DFT results

* A15 V3Sn (space group Pm-3n): HSEsol average DOS within approximately ±0.4 eV of the Fermi level 0.898 states/eV per atom
* CdZn2Bi2 (space group P-3m1, #164): SevenNet-0 (machine-learned potential) volume 26.9 Å³/atom
* TaNbS (space group P4mm), 1 + 1 superlattice: r2SCAN+D3(BJ) formation energy from the elements -0.79 eV per atom
* CoSi (space group Pmmn): PET-OMat-S (machine-learned potential) volume 11.2 Å³/atom